Al4Sb3As in P-43m by r2SCAN -> powder SHG coefficient 43.5 pm/V, largest nonlinear optical coefficient d with fundamental and second harmonic polarised in the same direction 59.4 pm/V, real part of the refractive index 3.129, Miller δ 0.064 pm/V